DFT results

HSE06 hybrid DFT run on zinc-blende ZnS, Ir substitutional on Zn finished: highest stable defect charge state = 2 e, lowest stable charge state = -1 e
HSE06 hybrid DFT run on monoclinic diarsenic triselenide (No. 14), Co at an interstitial site (remark: a lower state may be missing; a further charge may be stable; this method missed its lab check) finished: highest stable defect charge state = 2 e
r²SCAN+rVV10 with HSE06 band edges run on ZnMgSe₂ (No. 115), B substitutional on Zn, an ordered alloy (remark: a charge may not be stable; a further charge may be stable; this method missed its lab check) finished: highest stable defect charge state = 1 e, lowest stable charge state = -1 e
r²SCAN with HSE06 band edges run on rhombohedral barium metatitanate, Ca substitutional on Ti (remark: a further charge may be stable) finished: highest stable defect charge state = 0.00 e, lowest stable charge state = -2 e
DD-RSH-CAM run on Dy2O3 (Ia-3), interstitial Pd (remark: a further charge may be stable; a lower state may be missing; this method missed its lab check) finished: highest stable defect charge state = 4 e, lowest stable charge state = -2 e
r²SCAN+rVV10 with HSE06 band edges run on BiSbTe₃ (No. 10), W substitutional on Bi, an ordered alloy (remark: a charge may not be stable; a further charge may be stable; this method missed its lab check) finished: highest stable defect charge state = 3 e, lowest stable charge state = 0.00 e
HSE06 hybrid DFT run on CuAu-ordered AlGaAs₂, Pd substitutional on Al, an ordered alloy finished: highest stable defect charge state = 1 e, lowest stable charge state = -2 e
DD-RSH-CAM run on rutile germanium(IV) oxide, vanadium substitutional on Ge (remark: this method missed its lab check) finished: highest stable defect charge state = 1 e, lowest stable charge state = -1 e